## Na2(HF2)F2 (space group P2/m, No. 10)
HSE06 results
theoretical Eg: 4.2 eV

## Ba2SrSn2Sb4 (space group C2/m, No. 12)
r2SCAN+rVV10 results
EFG Vzz (Ba): 2.86 ×10²¹ V/m²
barium electric field gradient (EFG) asymmetry parameter: 0.93
size of the Ba NMR quadrupolar coupling CQ: 16.3 MHz
highest Ba NQR frequency: 9.27 MHz
EFG Vzz (Sr): 1.65 ×10²¹ V/m²
strontium electric field gradient (EFG) asymmetry parameter: 0.98

## Rb2PtC2 (space group P-3m1)
r2SCAN results
atomisation energy per atom including spin-orbit effects: 4.51 eV/atom

## C6H8Be2F6N4 (space group C2/c, No. 15)
r2SCAN+rVV10 results
mean Be Bader volume: 1.3 Å³
mean C Bader volume: 9.7 Å³
mean N Bader volume: 12.1 Å³
mean H Bader volume: 3.3 Å³
mean F Bader volume: 15.3 Å³